compound & symmetry & system & method & remark & result \\
\hline
a-InGaZnO (In:Ga:Zn = 5:1:6) & - & O atom (bonded to 3 In and 1 Zn; 2.82 Å from the defect) at an O vacancy holding one H (charge +1; as H on metal; the missing O was bonded to 2 In and 2 Zn; nearest metals Zn at 1.9 Å, In at 2.0 Å, In at 2.2 Å, Zn at 2.4 Å and Zn at 3.0 Å) & HSE06 on r²SCAN geometries & such values missed their lab check; a learned potential made the glass & quadrupole coupling C_Q of ¹⁷O -2.34 MHz \\
single Cu adatom on 3% biaxially tensile-strained Ru(0001) & - & - & transition-state theory on PBEsol with r²SCAN+rVV10's prefactor & not checked against measurements & rate per path of hopping in the easiest direction (25 °C) 5e+09 s⁻¹; rate per path of hopping in the easiest direction (100 °C) 1.7e+10 s⁻¹; rate per path of hopping in the easiest direction (250 °C) 7.2e+10 s⁻¹ \\
amorphous Ta$_2$O$_5$ surface bearing 4.7 OH groups per nm² & - & H2O adsorbed on a full inhibitor layer of butanethiol (bound by BuSH + OH* → C4H9S* + H2O; 3.1 per nm²), supercell area of 1.27 nm² & transition-state theory on HSE06-D3(BJ)//r²SCAN+rVV10 & r2SCAN+rVV10 missed its lab check on layers' densities and losses; one patch of a glass that a learned potential made; the slab has a lower form & Arrhenius activation energy of molecular desorption (250 °C) 0.70 eV; log10 of the rate constant of molecular desorption in s⁻¹ (150 °C) 8.4; log10 of the rate constant of molecular desorption in s⁻¹ (250 °C) 10.0; log10 of the rate constant of molecular desorption in s⁻¹ (350 °C) 11.0; log10 of the rate constant of molecular desorption in s⁻¹ (450 °C) 11.8 \\
wurtzite-structure ZnO with 25% of its cation sites occupied by Sr & - & stress-free, Zn$_{36}$Sr$_{12}$O$_{48}$ SQS supercell, one configuration, monodomain & DFT-LDA & not checked against measurements & piezoelectric constant e33 1.43 C/m²; piezoelectric constant e31 -0.78 C/m²; piezoelectric constant e15 -0.59 C/m²; piezoelectric constant e31,f of a clamped film -1.62 C/m² \\
cubic boron arsenide & F$\bar{4}$3m & F substituting for As, -1 charge state, 1 unpaired spin, F displaced from the lattice site on relaxation, without phonon-carrier scattering & PBEsol (partly with r²SCAN force constants) + T-matrix and Boltzmann transport & the same calculation in r2SCAN missed its lab check on dopants that give free carriers; leaves out scattering by the defect's spin or reorientation & threshold defect concentration (lowering the lattice thermal conductivity at 300 K by 10%) 3.5e+17 cm⁻³; threshold defect concentration (lowering the lattice thermal conductivity at 300 K by 50%) 3.6e+18 cm⁻³ \\
gaseous SnH2Br & - & name: bromodihydridotin & ωB97M-V//ωB97X-D3(BJ) & - & Sn 5p share of the orbital emptied by vertical ionization 54 %; Br 4p share of the orbital emptied by vertical ionization 15 %; Sn 5s share of the orbital emptied by vertical ionization 15 %; H 1s share of the orbital emptied by vertical ionization 12 %; root-mean-square radius of the orbital emptied by vertical ionization 1.9 Å \\
β-ZrF4(-111) & - & reaction Zr(PMe3)* + PMe3(g) → Zr(PMe3)2* at a top Zr atom (originally bonded to 6 F), 1.80 nm² cell & r²SCAN+rVV10 & not checked against measurements; a state may be metastable & reaction energy of the ligand's uptake -0.68 eV \\
the gas-phase protolysis WOF4 + HCl → WOClF3 + HF & - & - & r²SCAN-D4//ωB97X-D3(BJ) & the same calculation in ωB97M-V missed its lab check on transition metals' reaction enthalpies & reaction enthalpy at 298 K 28.9 kJ/mol \\
HfO$_2$/Si(001) & - & O atom (bonded to 3 Hf at 2.10 to 2.14 Å; 3.4 Å from the defect's centre; 2.3 Å into the amorphous HfO2 from the interface) at a Si dangling bond (backed by three Si) with P in place of the Si (charge 0; 0.5 Å into the Si from the interface) in a stack & PBEsol ΔSCF on HSE06 geometries & atoms' shifts narrowly missed their lab check; one small model of the interface & core-level O 1s binding-energy shift (relative to the mean line inside the amorphous HfO2 without the defect) -0.11 eV; initial-state part of the O 1s shift (relative to the mean line inside the amorphous HfO2 without the defect) 0.04 eV; final-state (screening) part of the O 1s shift (relative to the mean line inside the amorphous HfO2 without the defect) -0.15 eV \\
cyclo[CCHCHCHCH] adsorbed on Al/Ni-terminated NiAl(110) precovered with 12.8 Al per nm² & - & 0.94 nm² cell & r²SCAN+rVV10//rev-vdW-DF2 & the same calculation in rev-vdW-DF2 missed its lab check on clean surfaces & formation energy (against CH4(g) and H2(g)) 6.53 eV; change in adsorption energy from the clean surface (positive if weaker) -0.13 eV \\
pyridine adsorbed on Ge(100)-(2×1), with one OH and one H on each dimer, and every OH on the same side of the row & - & non-dissociative adsorption, θ = 0.78 nm⁻² & rev-vdW-DF2//r²SCAN+rVV10 & not checked against measurements & adsorption energy (negative if bound) -0.67 eV \\
TiN(111) capped by 1 ML O in the next-layer N positions, with one in three O bearing H & - & reaction O-H* + MoOCl4 → O-MoOCl3* + HCl, supercell area of 0.93 nm² & r²SCAN+rVV10 & this method missed its lab check on barriers; a lower path may exist; includes a rearrangement of the surface & activation barrier (from the adsorbed state) 0.62 eV \\